Calculated properties

r2SCAN+U gives F11 K2 Ti3 [Pmm2] a heat of formation of -3.52 eV atom⁻¹.

r2SCAN+rVV10 gives Br2 K1 [I4/mmm] a heat of formation of -1.32 eV atom⁻¹.